Computed values

Calculations on diffusion of chlorine along the Σ3 (111)[1-10] symmetrical tilt grain boundary in face-centered cubic rhodium with DFT-r2SCAN (remark: this method missed its lab check) yield a Cl–V pair migration energy along [1-10] (Rh sites) of 2.00 eV, a Cl–V pair migration energy along [11-2] (Rh sites) of 2.00 eV, an energy barrier for Cl interstitial or interstitialcy migration along [1-10] of 1.27 eV and an energy barrier for Cl interstitial or interstitialcy migration along [11-2] of 1.27 eV. Calculations on the etch step HF(g) → F (on 1 Zn) + H (on 1 S), with the surface's Zn-S parted (HF splitting its H-F bond, starting over Zn and S) on bare ZnS(110) of the F4̄3m zinc-blende polymorph (1.22 nm² cell) with r2SCAN+rVV10 (remark: not checked against measurements) yield an energy of adsorption before the reaction step (negative if bound) of -0.64 eV and a ΔE$_{rxn}$ for the same dissociation from isolated reactants to the lowest-energy product located (not necessarily the bonding shown in the equation) of 0.12 eV. Calculations on a Zn atom (neighbours O at 1.92, 1.93, 1.93 and 2.25 Å; nearest metal In at 3.23 Å; 2.86 Å from the defect) at interstitial H (charge +1; as a hydroxyl; nearest metals In at 2.5 Å, In at 2.6 Å, Zn at 2.7 Å, In at 2.8 Å and Zn at 2.9 Å) in non-crystalline In-Zn oxide of metal composition In:Zn = 2:1 with LAK ΔSCF on r2SCAN geometries (remark: not checked against measurements; a learned potential made the glass; without the cell's charged background, about 0.2 eV higher per unit of positive charge) yield a Zn 2p XPS binding energy shift vs. the mean over Zn atoms in the defect-free film of 0.09 eV. With r2SCAN+rVV10, we obtain for Mo_2 cluster supported on a MoTe$_2$ monolayer (lowest heaped or upright form) (remark: the cluster lies on the sheet's other side) a closest Mo···Mo contact within the cluster of 2.59 Å, a shortest bond length to surface Mo of 2.49 Å, a Bader net charge on the supported cluster (positive = electron-deficient) of 0.93 e, a m$_s$ of the cluster (Hirshfeld, net) of 2.1 μB and a cluster–support adhesion energy, E$_{adh}$ (gas-phase cluster fixed in the adsorbed geometry as reference, positive for binding) of 2.64 eV. Calculations on the removal of one surface atom as SiCl4(g) on HCl-covered Si(111)-(2×2) adatom–rest-atom reconstruction (3.9 HCl per nm², starting from the bare surface) (1.53 nm² cell) with RPBE//r2SCAN+rVV10 (remark: not checked against measurements; a rebuilt layer, which a real surface needn't reach; an upper bound) yield a ΔE$_{removal}$ at the most favorable site found, with any ligands drawn from the surface of 5.17 eV. With detailed balance with unit sticking on optB88-vdW//rev-vdW-DF2, we obtain for Al(iPr-amd)(C$_2$H$_5$)$_2$ adsorbed on the aluminum-terminated NiAl(100) slab (iPr-amd: N,N'-diisopropylacetamidinate) (remark: the same calculation in rev-vdW-DF2 missed its lab check on binding energies; a bond is so stretched that an adsorbate may be little more than its pieces) a common logarithm of the desorption rate coefficient k$_{des}$ in s⁻¹ at 200 °C of -2.2, a common logarithm of the desorption rate coefficient k$_{des}$ in s⁻¹ at 300 °C of 2.1 and a common logarithm of the desorption rate coefficient k$_{des}$ in s⁻¹ at 400 °C of 5.1. Calculations on SiH$_2$Cl$_2$* dissociation into SiHCl$_2$* and H* on the Si-terminated (112) surface of tetragonal WSi$_2$ with 6.4 preadsorbed Br atoms per nm² (1.24 nm² cell) with harmonic transition-state theory on RPBE//rev-vdW-DF2 (remark: the surface itself rearranges; an adsorbed state may be short-lived; the layer has a lower arrangement that the search missed; the barrier may be too high, as the path starts above the reactants' lowest state; the layer rearranges into a higher form than its reference, and a lower one may exist; the reactant is unbound in this method, so this means little) yield a log10(k$_1$/s⁻¹), forward step, T = 200 °C of -12.5, a log10(k$_1$/s⁻¹), forward step, T = 300 °C of -8.2 and a log10(k$_1$/s⁻¹), forward step, T = 400 °C of -5.2. Calculations on (111) cleavage through a layer of substitutional Sn on Cu sites in cubic copper (Cu) in Fm-3m (9.04 Sn per nm² or 1 per 2 primitive cells of the plane, neutral cell, cut between atomic planes 2.06 Å apart) with RPBE on rescaled r2SCAN geometries (remark: not checked against measurements; the guests by themselves already part the crystal) yield a change in work of separation per Sn solute atom vs. the undoped crystal, without surface relaxation of -1.00 eV, a critical stress σ$_c$ for rigid cleavage, estimated at the r²SCAN peak-stress opening of 6.77 GPa and a relative change in maximum cleavage stress with respect to the pristine crystal, estimated at the separation where the r²SCAN traction peaks of -60.9 %. Calculations on interstitial O near the Al$_2$O$_3$/Si(001) interface (5.2 Å into the amorphous Al2O3 from interface 2, the lower (001) face of Si against Al2O3, bonded to 2 Al + 1 O at charge 0, bonded to 3 Al at charge -2) with HISS (remark: one site in one model; one charge is only metastable; its depth differs with its charge; the same calculation in HSE06 missed its lab check) yield an E(0/-2) − E$_V$, with E$_V$ of Si of -0.73 eV. Calculations on In on Ga's site next to Mg on Ga's site in β-Ga2O3 in C2/m (charge 0, spin 1/2, on the Ga site with 6 O at a mean 2.00 Å and the Ga site with 6 O at a mean 2.00 Å, about C1 symmetry, nucleus: Mg with 6 O at 1.97 to 2.16 Å, part of the defect, 2.13 Å from the atom with the most spin) with PBEsol on HSE06 geometries (remark: the isotropic part lacks core polarization) yield a ²⁵Mg Fermi contact term a$_{iso}$ of 1.88 MHz and an anisotropic ²⁵Mg hyperfine coupling constant b (A∥ = a + 2b) of -0.13 MHz. Calculations on Ti replacing one Mo atom in an isolated Janus MoSSe monolayer of 2H type with rev-vdW-DF2 (remark: such values missed their lab check) yield a (−/2−) defect level above the top of the valence band of 1.56 eV, a (−/2−) defect level below the bottom of the conduction band of 0.05 eV and a (-1/-2) charge transition level relative to the vacuum level of -4.30 eV. Calculations on Os on the Si site ($\mathrm{Os_{Si}}$) in 4H-carborundum (4H polytype, charge -1, spin 1/2, on the hexagonal site of Si, about Cs symmetry, nucleus: C with 3 Si at 1.85 to 1.88 Å and 1 Os at 2.00 Å, 2.0 Å from the atom with the most spin, mean of 2 alike) with DFT-HSE06 yield a ¹³C isotropic hyperfine parameter a$_{iso}$ of -9.34 MHz, an anisotropic ¹³C HFC A$_{aniso}$ (A∥ = A$_{iso}$ + 2A_aniso) of 2.85 MHz, a Voronoi atomic spin population ρ of 0.037 electrons, a PAW-sphere s spin population of the atom of -0.001 electrons and a site-projected net spin of p character (PAW sphere) of 0.004 electrons. Calculations on an O atom (bonded to 3 In and 1 Ga; 3.78 Å from the defect) at an O vacancy holding one H (charge +1; as H on metal; the missing O was bonded to 4 In; nearest metals In at 2.0 Å, In at 2.2 Å, In at 2.3 Å, In at 2.6 Å and In at 3.6 Å) in non-crystalline In-Ga oxide of metal composition In:Ga = 2:1 with LAK on r2SCAN geometries (remark: such values missed their lab check; a learned potential made the glass) yield a ¹⁷O QCC (C_Q) of -1.81 MHz. Calculations on an O atom (bonded to 1 In and 2 Ga; 2.61 Å from the defect) at an O vacancy holding one H (charge -1; as H on metal; the missing O was bonded to 3 Ga; nearest metals Ga at 1.6 Å, Ga at 1.7 Å, Ga at 2.1 Å, Ga at 3.4 Å and Ga at 3.5 Å) in amorphous In-Ga-Zn oxide (In:Ga:Zn = 1:4:1) with DFT-r2SCAN (remark: such values missed their lab check; a learned potential made the glass; metals trap two of the electrons, and in HSE06 such forms are almost never as stable as charge +1) yield a ¹⁷O QCC (C_Q) of 5.10 MHz and a η$_Q$ of 0.20. With binary-encounter-Bethe (BEB) theory on G0W0 levels//ωB97X-D3(BJ), we obtain for gaseous GaMe2(acac) (name: (acetylacetonato)dimethylgallium) (remark: this method missed its lab check) a total electron-impact ionization cross section at the peak of 25.1 Å². Calculations on the sublimation Zn2(C7H14NS2)4(s) → Zn2(C7H14NS2)4(g) (C7H14NS2 has SMILES CCCCN(CC)C(=S)[S-]) (molecular crystal, space group Pbca, 4 formula units per primitive cell, an ordered model of a disordered crystal) with r2SCAN+rVV10//rev-vdW-DF2 (remark: the same calculation in rev-vdW-DF2 missed its lab check on differences between like compounds) yield a static sublimation energy without vibrational contributions of 277.4 kJ/mol and a sublimation enthalpy at 298 K, estimated as the static lattice energy magnitude minus 2RT of 272.5 kJ/mol.